A 2D sheet of triclinic HMnCl3 (P-1) (1 layer) was studied in rVV10 (remark: not the ground state), where its cleavage energy equals 0.18 J/m^2.